First-principles data

Zr4Ti2Ga3N3 (C2/c, No. 15); r2SCAN; ωp 2.84 eV; root-mean-square Fermi velocity 3.53 ×10⁵ m/s; ρ0λ product 23.3 ×10⁻¹⁶ Ω m²; smallest principal plasma frequency 2.51 eV; largest principal value of ωp 3.02 eV; ρλ product along the best axis 21.2 ×10⁻¹⁶ Ω m²
Cs2Eu(CO3)2 (R-3m); r2SCAN; computed minimum vertical gap between the valence and conduction bands 0.85 eV
Ca4RuAg (C2/c); r2SCAN; absorption cross section per unit volume of a small sphere in water from 400 to 700 nm 34 μm²/μm³; absorption cross section per unit volume of a small sphere in water from 700 to 1350 nm 6.0 μm²/μm³
Au5Zn2 (Ibam); r2SCAN; volume per atom 16.8 Å³ per atom